With r2SCAN, we obtain for a neutral vacancy on the O sublattice in Ca$_3$MoO$_6$ in P2$_1$/c, no. 14 (O-rich) a formation enthalpy of 4.83 eV. Calculations on a neutral Ge vacancy in GeS2 in I-42d with r2SCAN yield a vacancy-induced change in total magnetic moment of 0.00 μ_B. With r2SCAN, we obtain for FO$_4$Sc$_3$ in Pnma, no. 62 a self-trapped hole (STH) level above E$_v$ of 2.06 eV and a self-trapping energy E$_{ST}$ of a hole of 0.80 eV. Calculations on FeLiNbSi in F-43m, no. 216 with r2SCAN yield a mean atomic volume of 12.1 Å3/atom. Calculations on In$_7$P$_8$S$_{32}$Tl(100) surface in P2, no. 3 with r2SCAN+rVV10 yield a semi-local DFT electron affinity (EA) of 4.58 eV and an ionisation energy I at the semilocal level of 6.79 eV. With r2SCAN, we obtain for Ce$_2$Ge$_4$O$_{16}$PbTh in P1, no. 1 a ΔH$_f$ of -2.44 eV/atom. Calculations on In$_{18}$S$_{36}$Sb$_5$Tl(100) surface in Pm, no. 6 with r2SCAN (remark: may be polar) yield a surface energy of 0.29 J/m². Calculations on germanium(IV) oxide in Fddd, no. 70 with HSE06 yield a magnetic moment of 0.00 μ_B/atom. With DD-RSH-CAM with spin-orbit coupling, we obtain for Ag2InAlO4 in P-3m1 a theoretical lowest direct band-to-band transition energy minus band gap in DD-RSH-CAM of 0.98 eV. Calculations on BaHf$_3$N$_4$ in R-3m, no. 166 with r2SCAN yield a ΔH$_f$ of -1.69 eV/atom. Calculations on HfO$_4$Pb in P2/c, no. 13 with HSE06 yield a theoretical min. direct gap of 3.25 eV and a bandgap calculated with spin–orbit coupling (SOC) of 3.14 eV. With r2SCAN, we obtain for N$_5$TaY$_4$ in I4, no. 79 a shear modulus of 130 GPa and a modulus of elasticity of 309 GPa. Calculations on Li$_2$N$_4$Zr$_3$ in P3m1, no. 156 with r2SCAN yield a ΔH$_f$ of -1.58 eV/atom. Calculations on BiNi$_2$O$_{14}$Re$_2$Ta in P3, no. 143 with r2SCAN+U+rVV10 yield a magnetic moment of 0.00 μ_B/atom. Calculations on CsSrRu4As4 in P4/mmm with r2SCAN yield a mean atomic volume of 22.2 Å3/atom. Calculations on B$_{16}$MgN$_{16}$ in P3m1, no. 156 with r2SCAN yield a ΔH$_f$ of -1.20 eV/atom. Calculations on As$_3$Rb$_2$Rh$_4$Si in P-4m2, no. 115 with r2SCAN yield a shear modulus of 22 GPa and a modulus of elasticity of 55 GPa. With r2SCAN, we obtain for La$_3$Os$_2$Ru$_6$Y in R-3m, no. 166 a ρ of 11.03 g/cm^3, an energy above the convex hull of competing phases of 55 meV/atom, a cohesive energy (E$_{coh}$) of 5.98 eV/atom and an electronic density of states at the Fermi level N(E$_F$) of 0.96 per eV per atom. With HSE06, we obtain for Bi$_2$O$_{32}$Sn$_{23}$Sr$_7$ in P1, no. 1 a mean atomic volume of 19.1 Å3/atom. Calculations on Gd$_2$O$_6$S(310) surface in C2/c, no. 15 (against: SiC) with band alignment (HSE06, as a correction to r2SCAN) yield a CBO with respect to cubic SiC (HSE06) of 3.40 eV, a hole barrier height Φ$_h$ from cubic-phase SiC (HSE06) of 1.32 eV and a min(CBO, VBO) vs. cubic SiC (HSE06, most stable face) of 1.32 eV. Calculations on Ge$_2$Mg$_4$Te$_3$ in P6$_3$/mmc, no. 194 with r2SCAN+rVV10 yield a shear modulus of 23 GPa and a modulus of elasticity of 61 GPa. Calculations on Ir$_7$Mn$_3$Si$_6$ in R-3m, no. 166 (elements: metals) with r2SCAN yield a minimum swap energy ΔE$_{swap}$ over pairs of unlike atoms of 0.14 eV. Calculations on B$_2$GaMo$_2$ in Pmmn, no. 59 with r2SCAN yield a bulk modulus of 257 GPa. With r2SCAN, we obtain for the (11-21) surface of TiCo6Ge6 in P6/mmm a surface energy of 1.71 J/m². With r2SCAN, we obtain for Ge$_4$WZr(11-24) surface in P6$_4$22, no. 181 a surface energy of 1.34 J/m². Calculations on Nb$_3$OsRe in R-3m, no. 166 with r2SCAN yield a ΔH$_f$ of -0.32 eV/atom. With RPBE, we obtain for Co$_2$ScSi$_2$Ti(101) surface in P2$_1$/m, no. 11 a N adsorption energy (RPBE) of -0.94 eV. Calculations on La3O3(O2)2 in C2/m with r2SCAN yield a site magnetic moment (max.) of 0.56 μ_B, a magnetization of 0.00 T and an energy gain of the FM state over the most stable alternative spin configuration of -3 meV per magnetic atom. Calculations on C$_3$W$_2$Zr$_2$ in C2/m, no. 12 with PBE0 yield a ρ of 10.73 g/cm^3 and an energy above the convex hull of competing phases of 38 meV/atom. With r2SCAN, we obtain for CsPt$_5$SnTe$_2$ in P4/mmm, no. 123 a ΔH$_f$ of -0.47 eV/atom. With r2SCAN, we obtain for CsNaZr6Co2P4S4 in R-3m a shear modulus of 50 GPa and a modulus of elasticity of 127 GPa. With HSE06, we obtain for AlB$_{12}$C$_6$N$_{10}$ in Amm2, no. 38 a theoretical E$_g$ of 1.38 eV.